{"compound": "VWSn", "space_group": "I4/mmm, #139", "method": "r2SCAN+D3(BJ)-ATM", "density of electronic states g(E) within roughly 0.4 eV on either side of the Fermi level [states/eV per atom]": 0.764}
{"compound": "CsPO₂H₂", "space_group": "Pnma, #62", "system": "(010) slab, 9.9 Å film", "method": "GGA-PBEsol", "E_surf [J/m²]": 0.13}
{"compound": "Mg₂AuGaSe₄", "space_group": "I4̄2m, #121", "system": "(100) slab, 14.8 Å film", "method": "GGA-PBEsol", "E_surf [J/m²]": 0.58}
{"compound": "AuCu₃Al₂", "space_group": "I4₁/amd, #141", "system": "(001) slab, 17.2 Å film", "method": "r2SCAN+rVV10", "density of electronic states g(E) within roughly 0.2 eV on either side of the Fermi level [states/eV per atom]": 0.279}
{"compound": "YScAgZn", "space_group": "F4̄3m, #216", "system": "(110) slab, 9.8 Å film", "method": "AM05", "remark": "doubtful: it includes the strain energy of another functional's geometry", "E_surf [J/m²]": 1.33}
{"compound": "TaMoRh₃Co₃", "space_group": "P6̄m2, #187", "system": "neutral vacant cobalt site, 24-atom cell", "method": "PBEsol+DMFT", "largest long-lived d-shell local moment in the paramagnetic state [μ_B]": 0.513, "largest instantaneous d-shell magnetic moment [μ_B]": 1.814}
{"compound": "KLaGeSe₄", "space_group": "P2₁, #4", "system": "neutral interstitial potassium, 28-atom cell, from the pure elements", "method": "HSE", "remark": "doubtful: it includes the strain energy of another functional's geometry", "E_form [eV]": 0.16}
{"compound": "V4MnAl", "space_group": "P4/mmm", "method": "MS-B86bl", "remark": "doubtful: it includes the strain energy of another functional's geometry", "formation energy [eV per atom]": -0.10}
{"compound": "Ti₆Ga₂O", "space_group": "Fm3̄m, #225", "method": "r²SCAN", "a-axis lattice constant [angstrom]": 8.091}
{"compound": "Ca6Mg3Cu11AuGa9", "space_group": "C222", "method": "AM05", "density of electronic states g(E) within roughly 0.4 eV on either side of the Fermi level [states/eV per atom]": 0.467}
{"compound": "InAl₆P₄As₃", "space_group": "R3m, #160", "system": "neutral vacant arsenic site (site 3 of 3), 42-atom cell, from the pure elements", "method": "GGA-PBEsol", "remark": "doubtful: it relaxed to a cell whose proportions differ from the given one's by over 8%", "E_form [eV]": 3.78}
{"compound": "Ti₃Ge", "space_group": "Cmcm, #63", "system": "(110) slab, 10.0 Å film", "method": "LDA (VWN)", "remark": "doubtful: it includes the strain energy of another functional's geometry", "E_surf [J/m²]": 2.31}